Calculated properties

Within r²SCAN+rVV10, an adsorbed Ti monomer on Al(111) stretched biaxially by 1.5% is found to have a nearest-neighbour distance to Al at the saddle point for the most facile hop of 2.61 Å, a vertical distance above the clean surface's outermost atom at the saddle of the minimum-barrier hop of 2.01 Å, a Bader charge at the saddle point for the most favorable hop of 0.38 e and an unsigned Hirshfeld spin moment of the adatom in the transition state for the easiest hop of 2.05 Bohr magnetons.